Simulation summary

Task: estimate the PBE0-D3(BJ) on r2SCAN+rVV10 geometries result for the reaction Hf-O + HF → Hf-F + H-O of one molecule with one Hf-O bond in amorphous HfO2 (at one 2.25 Å bond picked as typical, with the attacked Hf bonded to 7 O, and the leaving O to 4 Hf at angles of 94°, 102° and 125° to the bond) (remark: a learned potential made the glass; the molecule splits at another bond first).
Answer: computed Γ-point electronic gap of the cell in the reaction's final state 6.45 eV

Task: estimate the PBE0-D3(BJ)/SMD//B3LYP-D4 result for the attack of HF on Si(OH)3-OSn(OH)3 (a cluster representing tin silicate) that breaks the Si–O bond in water (with 3 extra explicit water molecules and 1 M etchant, via an associative route) (remark: this method missed its lab check; the metal has fewer neighbors than in many solids, so may react far more easily than its film; the metal may hold too few waters; forms with a further bridge, which can be much lower, were left out).
Answer: maximum Gibbs energy rise from the reactants or any minimum to a later transition state at 25 °C 64.6 kJ mol⁻¹ and log10(k_Eyring/s⁻¹) per bond at 25 °C with 1 mol/L etchant 1.5

Task: estimate the rev-vdW-DF2 result for CH3C(CH)CH2 adsorbed on W(110).
Answer: nearest-neighbour C_ads–W_surf distance 2.18 Å, nearest-neighbour H_ads–W_surf distance 2.03 Å, maximum C-H bond length within the adsorbate 1.16 Å and length of the longest C-C bond within the adsorbed species 1.50 Å

Q: What does HSE06 (partly with r2SCAN force constants) + T-matrix and Boltzmann transport give for an As atom occupying an In lattice site (AsIn) in IGZO (ZnInGaO4) in #160 (ordered host, defect charge +2, defect density 1E20/cm³, carrier scattering of phonons omitted, direction-averaged) (remark: the same calculation in r2SCAN missed its lab check on dopants that give free carriers; the defect's scattering is probably a little low; the real, disordered material conducts heat much less well)?
A: The phonon thermal conductivity at 300 K with defect-induced force-constant changes but no mass difference is 22.0 W/m-K.

Task: estimate the rev-vdW-DF2 result for CH3O-covered Si-terminated Mo3Si(110) (1.35 nm² surface supercell) (remark: not checked against measurements).
Answer: ΔEf per adsorbate at θ = 0.7 nm⁻² (ref. CH4(g), H2O(g), H2(g)) 0.21 eV, ΔEf per adsorbate at θ = 3.0 nm⁻² (ref. CH4(g), H2O(g), H2(g)) 0.23 eV, ΔEf per adsorbate at θ = 5.9 nm⁻² (ref. CH4(g), H2O(g), H2(g)) 0.22 eV, ΔEf per adsorbate at θ = 7.4 nm⁻² (ref. CH4(g), H2O(g), H2(g)) 0.23 eV, ΔEf per adsorbate at θ = 8.9 nm⁻² (ref. CH4(g), H2O(g), H2(g)) 0.36 eV and ΔEf per adsorbate at θ = 9.6 nm⁻² (ref. CH4(g), H2O(g), H2(g)) 0.47 eV

Task: estimate the DFT-PBEsol result for bcc Mo symmetric tilt Σ9 (114)/[1-10] GB with Ru solute (one segregated atom for every 0.84 nm² of boundary) (remark: the same calculation in r2SCAN missed its lab check).
Answer: minimum segregation energy over all sites, relative to a substitutional site in bulk Mo (negative if bound) -1.11 eV

Task: estimate the ωB97M-V/SMD//B3LYP-D4 with 12 explicit outer waters result for [AsO2(HO2)2(OH)]²⁻(aq) (trigonal bipyramidal, singlet, ligand bound by 2 O, protonated at O ×2; ligand, in any protonation state: peroxide) (remark: a structure keeps a stray imaginary mode).
Answer: intrinsic atomic orbital charge summed over the explicit outer waters -0.51 e

Task: estimate the transition-state theory on HSE06-D3(BJ)//r2SCAN+rVV10 result for the reaction O-H* + MoOCl4 → O-MoOCl3* + HCl at a full inhibitor layer of bis(dimethylamino)dimethylsilane (bound by SiMe2(NMe2)2 + H* → SiC4H12N* + C2H7N; 2.1 per nm²) on amorphous SiO2 film surface with an areal OH density of 4.1/nm² (at a gas pressure of 10 Pa, in a 1.45 nm² simulation cell) (remark: not checked against measurements; its electronic state is in doubt; one patch of a glass that a learned potential made; the adsorbed precursor is ionized, so this holds only at about one per cell; the slab has a lower form; with estimated vibrations).
Answer: log10 of the site-normalised net rate (s⁻¹) at 250 °C, parallel reactions not considered -6.2, log10 of the site-normalised net rate (s⁻¹) at 400 °C, parallel reactions not considered -5.0 and log10 of the site-normalised net rate (s⁻¹) at 550 °C, parallel reactions not considered -4.2

Q: What does PBE0-D3(BJ) give for gaseous Ag(EtCp)?
A: The magnitude of the dipole moment is 3.46 D, the HOMO energy level is -5.57 eV, the computed HOMO-LUMO separation is 3.09 eV, the E_ZPE is 363.2 kJ mol⁻¹, the molar entropy under standard conditions of pressure, 298 K is 397 J/(mol K) and the wavenumber of the strongest IR-active mode in the harmonic approximation is 3122 cm^-1.

Q: What does B2GP-PLYP-D3(BJ)//ωB97X-D3(BJ) give for the gas-phase dissociative ionization e⁻ + Si(OH)3(OMe) → Si(OH)3 + OCH3⁺ (rearranged) + 2 e⁻ (remark: not checked against measurements)?
A: The Eth (thermochemical, 0 K) is 12.47 eV.

Task: estimate the optB88-vdW//rev-vdW-DF2 result for niobium monophosphide (NbP) in #109 (remark: not checked against measurements).
Answer: harmonic Gibbs free energy of formation at 200 °C from solid Nb and black phosphorus -0.962 eV atom⁻¹, harmonic Gibbs free energy of formation at 300 °C from solid Nb and black phosphorus -0.953 eV atom⁻¹ and harmonic Gibbs free energy of formation at 400 °C from solid Nb and black phosphorus -0.944 eV atom⁻¹

Q: What does r2SCAN-D4//ωB97X-D3(BJ) give for the gas-phase dissociative ionization e⁻ + SiH2(OiPr) → SiH(OiPr)⁺ + H + 2 e⁻ (remark: not checked against measurements)?
A: The Eth (thermochemical, 0 K) is 10.45 eV.

Q: What does harmonic transition-state theory on optB88-vdW//rev-vdW-DF2 give for the reaction Al(C2H5)2(dmap)* → Al(C2H5)(dmap)* + C2H5* on Al/Ni-terminated NiAl(110) (dmap: 1-dimethylamino-2-propoxide) (remark: the same calculation in rev-vdW-DF2 missed its lab check on barriers)?
A: The log10 of the forward rate constant in s⁻¹ at 200 °C is 9.0, the log10 of the forward rate constant in s⁻¹ at 300 °C is 9.6, the log10 of the forward rate constant in s⁻¹ at 400 °C is 10.1, the log10 of the reverse rate coefficient in s⁻¹ per surface site at 300 °C, for unit coverages of the reacting species is 9.2 and the log10 of the reaction probability per incident gas molecule at 300 °C is 0.0.

Q: What does optB88-vdW//r2SCAN+rVV10 give for bis(ethylbenzene)molybdenum adsorbed on a full inhibitor layer of bis(dimethylamino)dimethylsilane (bound by SiMe2(NMe2)2 → SiC4H12N* + C2H6N*; 1.1 per nm²) on clean TiN(100) surface (1.78 nm² surface unit cell) (remark: not checked against measurements; a structure isn't fully relaxed)?
A: The energy of molecular adsorption, with negative values meaning bound is -1.01 eV.

Task: estimate the ωB97M(2)//PBE0-D3(BJ) result for the gas-phase reaction SnEtCl3 → SnEtCl2 + Cl.
Answer: DH_298 (bond dissociation enthalpy) 369.6 kJ mol⁻¹

Q: What does DFT-PBEsol give for the Cu-Cu contact between fcc (111) faces with interfacial Cl at 12 at/nm² (stacking from bottom to top, close-packed rows parallel, leads aligned) (remark: the same calculation in r2SCAN missed its lab check; an idealized interface; a small or negative work is unsure)?
A: The work of separation W_sep at the weakest plane is 0.03 J m-2.

Q: What does r2SCAN+rVV10 give for a single Rh adatom at an Co-substituted A-type step of Rh(111), with every second edge atom replaced by Co (remark: the added element's arrangement is assumed)?
A: The energy at the lower step edge relative to the terrace is -1.224 eV.

Task: estimate the r2SCAN-D4//PBE0-D3(BJ) result for the gas-phase reaction Hf(NMe2)3(acac) → Hf(NMe2)3 + acac (acac: acetylacetonato) (remark: not checked against measurements).
Answer: DH_298 (bond dissociation enthalpy) 513.3 kJ mol⁻¹

Q: What does PBEsol on rescaled r2SCAN geometries give for a freestanding 1.71 nm thick membrane with (100) surface orientation, made of Pt-Al compound PtAl in #198 (thickness: 14 atomic layers, termination on both faces: Al/Pt cut 0.92 Å above the next Al/Pt layer, temperature: 300 K, current direction: less conductive in-plane <100>) (remark: not checked against measurements)?
A: The ballistic conductance per width G/W at -0.2 eV relative to the Fermi level is 4.93 G₀/nm, the ballistic conductance per width G/W at -0.1 eV relative to the Fermi level is 4.23 G₀/nm, the ballistic conductance per width G/W at +0.1 eV relative to the Fermi level is 5.75 G₀/nm and the ballistic conductance per width G/W at +0.2 eV relative to the Fermi level is 6.56 G₀/nm.

Q: What does DFT (r2SCAN) give for a Ga atom (bonded to 5 O at 1.87 to 2.15 Å) in In-Ga-O in the amorphous phase (In:Ga at. ratio 3:1) (no defects, quench #1) (remark: such values missed their lab check; a learned potential made the glass)?
A: The ⁷¹Ga quadrupolar coupling constant C_Q is -9.5 MHz and the EFG asymmetry parameter η is 0.51.

Task: estimate the r2SCAN with HSE06 band edges result for interstitial Cl (Cl(i)) in monoclinic zirconium(IV) oxide (remark: a lower state may be missing; a further charge may be stable).
Answer: q_max (stable charge states) 3 e and lower limit of the stable charge states -1 e

Q: What does PBE0-D3(BJ)//ωB97X-D3(BJ) give for the gas-phase dissociative ionization e⁻ + ZrCl4(py) → ZrCl3(py) + Cl⁺ + 2 e⁻ (py: pyridine) (remark: not checked against measurements)?
A: The Eth (thermochemical, 0 K) is 17.52 eV.

Task: estimate the DD-PBE0 result for interstitial molecular O2 in amorphous indium zinc oxide (In:Zn = 1:2) (site-averaged next to voids, Fermi level at Ec, reference state: gaseous O2) (remark: a learned potential made the glass; not checked against measurements, and a related check on crystals missed; without dispersion).
Answer: charged-state formation energy (q = 0) 1.35 eV, charged-state formation energy (q = -1) 0.32 eV and charged-state formation energy (q = -2) -0.35 eV

Q: What does optB88-vdW//rev-vdW-DF2 give for Hdmap adsorbed on Ni/Si-terminated NiSi(111) (Hdmap: 1-dimethylamino-2-propanol) (remark: the same calculation in rev-vdW-DF2 missed its lab check)?
A: The binding energy to the surface (negative if bound) is -1.40 eV and the ΔE_form (ref. CH4(g), H2O(g), NH3(g), H2(g)) is 3.08 eV.

Task: estimate the B2GP-PLYP-D3(BJ)//ωB97X-D3(BJ) result for gaseous As(NMe2) (name: (dimethylamido)arsenic) (remark: not checked against measurements; a ground state's spin is unsure).
Answer: vertical electron affinity (VEA) 0.67 eV and electron affinity E(optimized neutral) − E(optimized anion) 0.77 eV

Task: estimate the optB88-vdW//rev-vdW-DF2 result for the reaction CH2CHC* → CHCHC* + H* on Si-terminated PtSi(011) (axes b < a < c) (remark: the same calculation in rev-vdW-DF2 missed its lab check).
Answer: transition-state energy relative to the adsorbed reactant 1.53 eV

Task: estimate the r2SCAN ΔSCF on r2SCAN+rVV10 geometries result for a surface Ru atom (bonded to 6 Al and 4 Ru, and to Ti of the adsorbate; 0.1 Å below the adsorbate-free surface's top heavy atom) beside intact adsorbed Ti(OMe)4 on bare RuAl(110) (coverage 1.00 per nm²) (remark: its lab check passed, but had no case like this).
Answer: ΔEB(Ru 3d5/2) relative to the substrate line 0.13 eV, Ru 3d5/2 CLS in the initial-state approximation, relative to the substrate peak 0.06 eV and final-state contribution to the Ru 3d5/2 core-level shift relative to the substrate peak 0.07 eV

Task: estimate the HSE06 on r2SCAN geometries result for β-Ga2O3 (C2/m) with Nb on 8.33% of the Ga sites (3.2×10²¹ cm⁻³) (periodic array of neutral dopants, site beside 6 O, at the undoped r2SCAN lattice, site symmetry m, no spin-orbit coupling) (remark: not checked against measurements).
Answer: mean energy of the minority-spin Nb d level in the conduction band (above the valence band edge) 7.40 eV, bottom of the minority-spin Nb d level in the conduction band (above the valence band edge) 6.97 eV, top of the minority-spin Nb d level in the conduction band (above the valence band edge) 8.00 eV, filling of the minority-spin CB level with Nb d character 0.0 % and share on Nb of the minority-spin Nb d level in the conduction band 63 %

Task: estimate the r2SCAN with HSE06 band edges + a polaron self-interaction correction result for an In atom occupying a Si lattice site (InSi) in hafnon (hafnium(IV) silicate) (remark: the host's gap may be too narrow; the carriers probably lie mostly on the host's atoms; this method missed its lab check).
Answer: E(0/-) - E_VBM 1.37 eV and E_CBM - E(0/-) 5.88 eV

Q: What does DFT (r2SCAN) give for an O atom (bonded to 1 In and 2 Ga at 1.83 to 2.19 Å) in amorphous In-Ga-Zn-O (In:Ga:Zn = 2:3:1) (no defects, quench #1) (remark: such values missed their lab check; a learned potential made the glass)?
A: The ¹⁷O NMR quadrupolar coupling parameter C_Q is 5.74 MHz and the EFG asymmetry parameter η is 0.76.

Task: estimate the PBE0-D3(BJ) result for the gas-phase reaction [ZnFCl]2 → 2 ZnFCl (remark: not checked against measurements).
Answer: ΔH_diss at 298 K 127.0 kJ mol⁻¹ and reaction entropy at 298 K and 1 bar 149 J/(mol K)

Q: What does hybrid DFT (HSE06) give for a Si atom (bonded to 4 O at 1.60 to 1.62 Å; 6.0 Å into the amorphous SiO2 from the interface) in a stack of SiO2 on unstrained Si0.25Ge0.75(001) (remark: one small model of the interface; the alloy is an ordered stand-in)?
A: The net charge on Si from ground-state IAO population analysis is 1.85 e.